We ran LAK ΔSCF on r²SCAN geometries on an O atom (neighbours Ga at 1.95 Å (which has 5 O), Ga at 1.99 Å (6 O), In at 2.13 Å (6 O), Ga at 2.34 Å (5 O); 2.4 Å from the defect) at interstitial H (charge -1; as H on metal; nearest metals Ga at 1.7 Å, Ga at 1.9 Å, In at 3.3 Å, Ga at 3.4 Å and Ga at 3.4 Å) in a-In-Ga-O (cation ratio In:Ga = 1:2) (remark: not checked against measurements; a learned potential made the glass; usually not the lowest form at this charge; without the cell's charged background, about 0.2 eV higher per unit of positive charge) and found that its ΔBE(O 1s) relative to the O mean in the defect-free film is -0.93 eV.
We ran r2SCAN on a Zn atom (bonded to 3 O; to 4 O without the defect; 3.60 Å from the defect) at interstitial H (charge -1; as a hydroxyl; nearest metals In at 2.3 Å, Zn at 2.5 Å, In at 2.5 Å, In at 2.7 Å and Zn at 3.0 Å) in amorphous In-Ga-Zn-O (In:Ga:Zn = 5:1:3) (remark: not checked against measurements; a learned potential made the glass; metals trap two of the electrons, and in HSE06 such forms are almost never as stable as charge +1; includes a lasting rearrangement of the glass; without the cell's charged background, about 0.2 eV higher per unit of positive charge; with the core hole its sign may differ) and found that its initial-state zinc 1s core-electron binding energy minus its mean value in the film without defects is 0.72 eV and its defect-induced initial-state shift in the Zn 1s binding energy of the same atom is 0.77 eV.
When the reaction Si-CH3 + HBr → Si-Br + CH4 of one molecule with one Si-CH3 bond in methylated silica glass (SiCOH) with three Si atoms per methyl group (simulation cell Si₃₀C₁₀O₅₅H₃₀) (transition structure for one typical scissile bond (originally 1.83 Å), attack at Si bearing 3 O and 1 C, leaving-group C attached to 3 H and 1 Si at 109°, 111° and 112° to the intact bond) is calculated with r²SCAN+rVV10 (remark: the glass is a bond-switching model), the atoms-in-molecules (AIM) charge on the Si undergoing attack is 3.17 e, the partial charge (Bader) on the leaving C is -0.41 e, the Bader charge on the Br atom of the molecule is -0.62 e and the QTAIM charge of the transferred H atom is 0.03 e.
When Ge (Fd-3m) with Zn on 3.12% of the Ge sites (1.4×10²¹ cm⁻³) (periodic array of neutral dopants, at the undoped r2SCAN lattice, no spin-orbit coupling, conduction band edge taken at L) is calculated with TASK on r²SCAN geometries (remark: the same calculation in HSE06 missed its lab check), the optical bandgap increase with EF lowered rigidly in the undoped host bands to give the same hole count is 1.384 eV, the rigid-band m*_opt of the dopant-free host at matched hole concentration is 0.341 m0 and the unscreened ħω_p (undoped host, rigid bands, same hole concentration) is 3.32 eV.